Calculated properties

KAuI2Br2 [P2_1/c, monoclinic]
functional: r²SCAN+rVV10
Br 4p electron count per atom (filled states): 5.4
centre of gravity of the occupied Br 4p states with respect to the top of the valence band: -1.99 eV

Sc3Ni4 [R-3, rhombohedral]
functional: r²SCAN
Sc 3d electron count per atom (filled states): 1.9
normalized first moment of the occupied Sc 3d projected density of states about E_F: -2.26 eV
Ni 3d electron count per atom (filled states): 8.9
normalized first moment of the occupied Ni 3d projected density of states about E_F: -1.94 eV

SrAg3Ga3 [R-3m, rhombohedral]
functional: r²SCAN
Ag 4d electron count per atom (filled states): 9.8
normalized first moment of the occupied Ag 4d projected density of states about E_F: -5.15 eV
Ga 4s electron count per atom (filled states): 1.3
normalized first moment of the occupied Ga 4s projected density of states about E_F: -6.10 eV
Ga 4p electron count per atom (filled states): 2.4
normalized first moment of the occupied Ga 4p projected density of states about E_F: -3.27 eV

Hf2CS [R3m, rhombohedral]
functional: r²SCAN
Hf 5d electron count per atom (filled states): 3.0
C 2p electron count per atom (filled states): 3.3
normalized first moment of the occupied C 2p projected density of states about E_F: -4.22 eV
S 3p electron count per atom (filled states): 4.6
normalized first moment of the occupied S 3p projected density of states about E_F: -5.79 eV

Y2Ir4ZnGa3 [P-4m2, tetragonal]
functional: r²SCAN
Y 4d electron count per atom (filled states): 1.9
normalized first moment of the occupied Y 4d projected density of states about E_F: -2.90 eV
Ir 5d electron count per atom (filled states): 8.2
normalized first moment of the occupied Ir 5d projected density of states about E_F: -2.59 eV
Zn 3d electron count per atom (filled states): 9.9
normalized first moment of the occupied Zn 3d projected density of states about E_F: -7.29 eV

CaSc2Ni9 [R-3m, rhombohedral]
functional: r²SCAN
Sc 3d electron count per atom (filled states): 1.9
normalized first moment of the occupied Sc 3d projected density of states about E_F: -2.41 eV
Ni 3d electron count per atom (filled states): 8.9
normalized first moment of the occupied Ni 3d projected density of states about E_F: -2.03 eV

Ba2Rh3IrO12 [R3m]
functional: r²SCAN
O 2p electron count per atom (filled states): 4.9
normalized first moment of the occupied O 2p projected density of states about E_F: -3.39 eV

Ac2OTe2 [Ibam, orthorhombic]
functional: r²SCAN+rVV10
Te 5s electron count per atom (filled states): 1.6
centre of gravity of the occupied Te 5s states with respect to the top of the valence band: -10.00 eV
Te 5p electron count per atom (filled states): 4.4
centre of gravity of the occupied Te 5p states with respect to the top of the valence band: -1.55 eV